Computed values

| Formula | Space group | Case | Method | Remark | Result |
|---|---|---|---|---|---|
| Br2 Nb1 Se2 | C2/m | - | r2SCAN+D3(BJ)-ATM | doubtful | orientationally averaged electronic relative permittivity εr,∞ 6.636; orientationally averaged refractive index in the long-wavelength limit 2.576 |
| Cd2HgS3 | Imm2 | -2.25% biaxial strain in the (001) plane, other dimensions held | PBEsol | - | mean nearest-neighbour distance 2.487 Å; minimum first-shell distance around Cd 2.483 Å; distance from Cd to its farthest first-shell neighbor 2.485 Å |
| corundum-type gallium oxide | - | uniaxially strained by +1.5% along [11̄00], zero transverse strain | PBEsol | - | mean nearest-neighbour distance 1.937 Å; minimum first-shell distance around O 1.934 Å; distance from O to its farthest first-shell neighbor 2.102 Å |
| Co4 Ge1 Si3 | P2₁ | - | r²SCAN | - | average volume per atom 11 Å^3/atom |
| Mn₃Fe₃Sn₂ intermetallic | P6̄m2 | (0001) in-plane biaxial strain of -1.5% | AM05 | - | magnetic moment per atom 1.5 Bohr magnetons per atom |
| PdNi₅ intermetallic | R32 | opposite spins on successive (101̄0) layers | PBE | - | maximum site-projected spin moment 0.362 μ_B; relative energy E_rel (FM-initialized state taken as zero) 60.47 meV per Ni atom |
| silica | I4₁/amd | - | PBEsol | - | energy relative to the Pccn phase 115.8 meV/atom |
| Mo2 Se3 Te1 | Imm2 | (010) in-plane biaxial strain of -3% | r2SCAN+rVV10 | - | hole conductivity effective mass (directional harmonic mean) 0.709 m_e |
| RhAg₄ intermetallic | I4/m | - | PBEsol | - | ΔEf 0.2 eV atom⁻¹ |
| silver metasilicate | Pmmn | - | PBEsol | - | arithmetic mean of the Voigt and Reuss shear moduli 30.24 GPa; Hill-averaged Young's modulus 83.42 GPa; ν (Hill average) 0.380; polycrystalline longitudinal sound velocity 4.929 km/s; polycrystalline transverse sound velocity 2.172 km/s; Debye temperature ΘD from the average sound velocity 313.7 K |
| indium gallium arsenide In₃GaAs₄ | P4̄3m | - | LDA | - | ΔEf -0.2 eV atom⁻¹ |
| Ge2 Se1 Te1 | R3̄m | - | B3LYP | - | calculated VBM–CBM gap 1.1 eV |